According to PBEsol+DMFT, orthorhombic NbTa2B4 in Immm has a largest lasting moment of a d shell in the paramagnet of 0.070 μB, a largest instantaneous moment of a d shell of 1.669 μB and a mass enhancement of the quasiparticles of 1.022.

At the PBEsol+DMFT level, CrFe4Ni in F-43m shows a largest lasting moment of a d shell in the paramagnet of 3.751 μB and a largest instantaneous moment of a d shell of 3.967 μB.

At the PBEsol+DMFT level, orthorhombic Mo2Nb in Fmmm shows a largest lasting moment of a d shell in the paramagnet of 0.033 μB, a largest instantaneous moment of a d shell of 1.755 μB and a mass enhancement of the quasiparticles of 1.095.

According to PBEsol+DMFT, TiTa2W3N6 in P3m1 has a largest lasting moment of a d shell in the paramagnet of 0.113 μB, a largest instantaneous moment of a d shell of 1.424 μB and a mass enhancement of the quasiparticles of 1.042.

At the PBEsol+DMFT level, tetragonal SnZnTi2 in P4/mmm shows a largest lasting moment of a d shell in the paramagnet of 0.337 μB, a largest instantaneous moment of a d shell of 1.702 μB and a mass enhancement of the quasiparticles of 1.355.

According to PBEsol+DMFT, Co3AgC in Pm-3m has a largest lasting moment of a d shell in the paramagnet of 0.691 μB, a largest instantaneous moment of a d shell of 1.540 μB and a mass enhancement of the quasiparticles of 2.775.

At the PBEsol+DMFT level, AlB2-type VB2 (+3% shear deformation between [0001] and [1-100]) shows a largest lasting moment of a d shell in the paramagnet of 0.114 μB, a largest instantaneous moment of a d shell of 1.761 μB and a mass enhancement of the quasiparticles of 1.190.

According to PBEsol+DMFT, orthorhombic GaAgPdPt in Cmm2 has a largest lasting moment of a d shell in the paramagnet of 0.013 μB, a largest instantaneous moment of a d shell of 0.672 μB and a mass enhancement of the quasiparticles of 1.007.

At the PBEsol+DMFT level, orthorhombic PdLi2F3Br in Amm2 shows a largest lasting moment of a d shell in the paramagnet of 0.774 μB, a largest instantaneous moment of a d shell of 1.108 μB and a mass enhancement of the quasiparticles of 3.004.

According to PBEsol+DMFT, Co10SiGe in Imm2 has a largest lasting moment of a d shell in the paramagnet of 0.626 μB, a largest instantaneous moment of a d shell of 1.544 μB and a mass enhancement of the quasiparticles of 2.005.

At the PBEsol+DMFT level, B2 RuHf in Pm-3m shows a largest lasting moment of a d shell in the paramagnet of 0.047 μB, a largest instantaneous moment of a d shell of 1.453 μB and a mass enhancement of the quasiparticles of 1.053.

According to PBEsol+DMFT, trigonal MnCaCs2Br6 in P-3m1 has a largest lasting moment of a d shell in the paramagnet of 4.870 μB and a largest instantaneous moment of a d shell of 4.883 μB.

At the PBEsol+DMFT level, tetragonal MnCu2SiSe4 in I-42m ((001) biaxial strain, ε∥ = +1.6%, ε⊥ = 0) shows a largest lasting moment of a d shell in the paramagnet of 4.839 μB and a largest instantaneous moment of a d shell of 4.856 μB.

At the PBEsol+DMFT level, monoclinic VSeCl in P21/m (remark: doubtful: the result may owe much to the strain of another method's geometry) shows a largest lasting moment of a d shell in the paramagnet of 1.063 μB, a largest instantaneous moment of a d shell of 2.064 μB and a mass enhancement of the quasiparticles of 2.463.

According to PBEsol+DMFT, LaNiO4 in P-1 has a largest lasting moment of a d shell in the paramagnet of 1.052 μB and a largest instantaneous moment of a d shell of 1.360 μB.

According to PBEsol+DMFT, tetragonal Sn2Ni2BaO7 in I4/mmm (remark: not the ground state) has a largest lasting moment of a d shell in the paramagnet of 1.889 μB and a largest instantaneous moment of a d shell of 1.918 μB.